Simulation summary

According to r²SCAN+rVV10, RbTl2ScBr6 (R-3) has a mean net atomic charge of Rb from Bader analysis of 0.85 e, a mean net atomic charge of Tl from Bader analysis of 0.71 e, a mean net atomic charge of Sc from Bader analysis of 1.93 e and a mean net atomic charge of Br from Bader analysis of -0.70 e. According to r²SCAN+U, NH5VSe2O7 (P21/m) has a mean net atomic charge of N from Bader analysis of -1.16 e, a mean net atomic charge of H from Bader analysis of 0.54 e, a mean net atomic charge of V from Bader analysis of 2.17 e, a mean net atomic charge of Se from Bader analysis of 2.09 e and a mean net atomic charge of O from Bader analysis of -1.12 e. According to DFT (r2SCAN), Ti6Ga2As (P-62m) has a mean net atomic charge of Ti from Bader analysis of 0.94 e, a mean net atomic charge of Ga from Bader analysis of -1.77 e and a mean net atomic charge of As from Bader analysis of -2.12 e. At the DFT (r2SCAN) level, Ba2AuZn6Ga (C2/m) shows a mean net atomic charge of Ba from Bader analysis of 1.22 e, a mean net atomic charge of Au from Bader analysis of -1.18 e, a mean net atomic charge of Zn from Bader analysis of -0.12 e and a mean net atomic charge of Ga from Bader analysis of -0.51 e. At the DFT (r2SCAN) level, RhPdZnIn (Pmmm) shows a mean net atomic charge of Rh from Bader analysis of -0.59 e, a mean net atomic charge of Pd from Bader analysis of -0.55 e, a mean net atomic charge of Zn from Bader analysis of 0.44 e and a mean net atomic charge of In from Bader analysis of 0.70 e. At the DFT (r2SCAN) level, YScZr2 (Amm2) shows a mean net atomic charge of Y from Bader analysis of 1.05 e, a mean net atomic charge of Sc from Bader analysis of 1.11 e and a mean net atomic charge of Zr from Bader analysis of -1.08 e. At the DFT (r2SCAN) level, PrAgOSe (P4/nmm) shows a mean net atomic charge of Ag from Bader analysis of 0.25 e, a mean net atomic charge of Pr from Bader analysis of 2.12 e, a mean net atomic charge of O from Bader analysis of -1.39 e and a mean net atomic charge of Se from Bader analysis of -0.98 e. According to DFT (r2SCAN), V10Ge6C (P-31m) has a mean net atomic charge of V from Bader analysis of 0.93 e, a mean net atomic charge of Ge from Bader analysis of -1.24 e and a mean net atomic charge of C from Bader analysis of -1.79 e. At the DFT (r2SCAN) level, TaPt2Cu2 (C2/m) shows a mean net atomic charge of Ta from Bader analysis of 1.66 e, a mean net atomic charge of Pt from Bader analysis of -0.88 e and a mean net atomic charge of Cu from Bader analysis of 0.05 e. According to DFT (r2SCAN), ScAu2Zn2Ga (P-3m1) has a mean net atomic charge of Sc from Bader analysis of 1.59 e, a mean net atomic charge of Au from Bader analysis of -1.13 e, a mean net atomic charge of Zn from Bader analysis of 0.30 e and a mean net atomic charge of Ga from Bader analysis of 0.07 e. At the r²SCAN+rVV10 level, LaNCl3 (P-1) shows a mean net atomic charge of La from Bader analysis of 2.12 e, a mean net atomic charge of N from Bader analysis of -0.01 e and a mean net atomic charge of Cl from Bader analysis of -0.70 e. According to DFT (r2SCAN), Ni3Be2Si2 (R3m) has a mean net atomic charge of Ni from Bader analysis of -1.20 e, a mean net atomic charge of Be from Bader analysis of 1.58 e and a mean net atomic charge of Si from Bader analysis of 0.23 e. According to r²SCAN+U, RbK2VF6 (P21/c) has a mean net atomic charge of Rb from Bader analysis of 0.91 e, a mean net atomic charge of K from Bader analysis of 0.90 e, a mean net atomic charge of V from Bader analysis of 2.12 e and a mean net atomic charge of F from Bader analysis of -0.80 e. At the DFT (r2SCAN) level, rhombohedral K2LiAlF6 (R-3m) shows a mean net atomic charge of K from Bader analysis of 0.90 e, a mean net atomic charge of Li from Bader analysis of 0.92 e, a mean net atomic charge of Al from Bader analysis of 2.63 e and a mean net atomic charge of F from Bader analysis of -0.89 e. At the DFT (r2SCAN) level, La2Mg3Zn2 (C2/m) shows a mean net atomic charge of La from Bader analysis of 1.08 e, a mean net atomic charge of Mg from Bader analysis of 0.60 e and a mean net atomic charge of Zn from Bader analysis of -1.98 e. At the r²SCAN+rVV10 level, Cu3ZrTe4 (P-43m) shows a mean net atomic charge of Cu from Bader analysis of 0.10 e, a mean net atomic charge of Zr from Bader analysis of 1.65 e and a mean net atomic charge of Te from Bader analysis of -0.49 e.